We ran r2SCAN+rVV10 on a GaAs(110)/RuSb2(010) stack, lattice match 2 and found that its work of separation W_sep is 0.815 J/m², its shortest film–substrate distance is 2.53 angstrom and its interface dipole potential is 0.0758 eV. When the junction between In0.25Ga0.75As0.125Sb0.875 and AlAs0.125Sb0.875 on GaSb(001) is calculated with HSE06 + SOC, the conduction band offset of AlAs0.125Sb0.875 with respect to In0.25Ga0.75As0.125Sb0.875 is 0.652 eV, the valence band offset of In0.25Ga0.75As0.125Sb0.875 with respect to AlAs0.125Sb0.875 is 0.494 eV, the computed band gap of In0.25Ga0.75As0.125Sb0.875 is 0.361 eV and the computed band gap of AlAs0.125Sb0.875 is 1.51 eV. We ran dielectric-dependent PBE0 on amorphous Hf0.5Mg0.5O1.09N0.27 on 4H-SiC (remark: a learned potential made the glass) and found that its computed forbidden gap width of the dielectric is 4.79 eV. When a Li contact on BP(001) is calculated with r²SCAN, the interfacial energy is -0.593 J/m². When the junction between AlAs0.25Sb0.75 and ZnTe on GaSb(110) is calculated with HSE06 + SOC (remark: this method failed a lab check: barrier for electrons), the conduction band offset of ZnTe with respect to AlAs0.25Sb0.75 is 0.164 eV. When I-43d Bi4Ge3O12(100) on 4H SiC(11-20) is calculated with r2SCAN+rVV10, the work of separation W_sep is 2.43 J/m², the shortest film–substrate distance is 1.62 angstrom and the interface dipole potential is 0.0330 eV. When a TiN(100)/ZrOS(100) stack is calculated with r2SCAN+rVV10, the shortest film–substrate distance is 2.08 angstrom and the interface dipole potential is -0.239 eV. We ran r2SCAN+rVV10 on a RuO2(100)/CaWO4(001) stack and found that its shortest film–substrate distance is 1.98 angstrom and its interface dipole potential is -0.0230 eV. We ran r²SCAN on CsScHf3Zr8N16 (R-3m, rhombohedral) and found that its modulus of rigidity (G) is 32 GPa and its elastic modulus is 84 GPa. We ran r2SCAN+rVV10 with HSE06 band edges on Pm-3m BaZrO3(110) on P4mm BaTiO3(100) and found that its valence band offset of BaZrO3 with respect to BaTiO3 is 0.0925 eV and its conduction band offset of BaZrO3 with respect to BaTiO3 is 1.49 eV. When the Ir(001)/ZrO2(001) (baddeleyite type) interface is calculated with r2SCAN+rVV10, the interfacial distance is 1.54 angstrom. We ran HSE06 + SOC on the junction between Zn0.9375Mg0.0625Se and Al0.75Ga0.25P on GaAs0.4375P0.5625(110) and found that its valence band offset of Zn0.9375Mg0.0625Se with respect to Al0.75Ga0.25P is -0.0983 eV, its computed band gap of Zn0.9375Mg0.0625Se is 2.37 eV and its computed band gap of Al0.75Ga0.25P is 2.17 eV. We ran r2SCAN+rVV10 on a MoO3(100)/Si(110) stack and found that its work of separation W_sep is 1.81 J/m², its shortest film–substrate distance is 1.64 angstrom and its interface dipole potential is 1.54 eV. We ran r2SCAN+rVV10 with HSE06 band edges on a Pt(111) contact on cubic ZrO2(111), lattice match 2 (remark: this method failed a lab check: a barrier's change between two metals on one substrate) and found that its electron Schottky barrier is 2.03 eV and its hole Schottky barrier is 2.97 eV. When an AlF3(01-12)/RbI(110) stack is calculated with r2SCAN+rVV10 with HSE06 band edges, the valence band offset of AlF3 with respect to RbI is -5.53 eV and the conduction band offset of AlF3 with respect to RbI is 0.608 eV. When a SrF2(110)/PbZrO3(001) stack is calculated with r2SCAN+rVV10 with HSE06 band edges, the valence band offset of SrF2 with respect to PbZrO3 is -4.18 eV and the conduction band offset of SrF2 with respect to PbZrO3 is 1.36 eV. We ran r2SCAN+rVV10 with HSE06 band edges on a SrF2(111)/LaSeF(0001) stack and found that its valence band offset of SrF2 with respect to LaSeF is -5.41 eV and its conduction band offset of SrF2 with respect to LaSeF is 1.21 eV. When a SrF2(110)/ZrOS(110) stack is calculated with r2SCAN+rVV10, the work of separation W_sep is 1.41 J/m², the shortest film–substrate distance is 2.19 angstrom and the interface dipole potential is -2.30 eV. When a TaTe4(100)/monoclinic HfO2(11-1) stack is calculated with r2SCAN+rVV10, the shortest film–substrate distance is 3.12 angstrom and the interface dipole potential is -0.573 eV. We ran r2SCAN+rVV10 on a LaOBr(001)/PbZrO3(001) stack and found that its work of separation W_sep is 0.471 J/m², its shortest film–substrate distance is 3.02 angstrom and its interface dipole potential is -0.617 eV. We ran G0W0 with spin-orbit coupling on BeZnGa4SnGeP8 (P-42m) and found that its computed band-gap energy is 1.59 eV. When P63/mmc Ti(10-11) on Pm-3m BaSnO3(110), fit 3 is calculated with r2SCAN+rVV10, the shortest film–substrate distance is 1.94 angstrom and the interface dipole potential is -0.167 eV. We ran r2SCAN+rVV10 with HSE06 band edges on a hexagonal GaN(10-10)/V2O5(001) stack and found that its valence band offset of GaN with respect to V2O5 is 1.62 eV and its conduction band offset of GaN with respect to V2O5 is 1.99 eV. When a KCl(100)/Bi12SiO20(100) stack is calculated with r2SCAN+rVV10 with HSE06 band edges, the valence band offset of KCl with respect to Bi12SiO20 is -1.03 eV and the conduction band offset of KCl with respect to Bi12SiO20 is 2.19 eV.